First-principles data

With r2SCAN, we obtain for SrMn2N3 (space group Cmcm) a volume of 13.8 Å³/atom.
Calculations on SrAlGeH (space group P3m1) ((10-10) biaxial strain, ε_∥ = +2%, ε_⊥ = 0) with MS2 yield a hole mass (harmonic mean over directions) of 0.246 m_e, an energy relative to the unstrained cell of 5.369 meV/atom and a mean in-plane stress, positive in tension of 2.311 GPa.